First-principles data

* hexagonal NScSnTi (space group P63mc, hexagonal): LDA calculated band gap 0.0 eV